Simulation summary

With transition-state theory on rev-vdW-DF2//r²SCAN+rVV10, we obtain for the reaction N-H* + SiH2Cl2 → N-SiH2Cl* + HCl (first ligand exchange) on β-Si3N4(0001) with mixed NH2 (6.0 per nm²) and NH (6.0 per nm²) termination (1.50 nm² cell) (remark: r2SCAN+rVV10 missed its lab check on barriers; the products lie above the transition state; the saddle may be that of another motion) a log10 of the rate coefficient in s⁻¹ for crossing the barrier out of the adsorbed state at 300 °C of 10.0 and a log10 of the rate coefficient in s⁻¹ for crossing the barrier out of the adsorbed state at 400 °C of 10.4.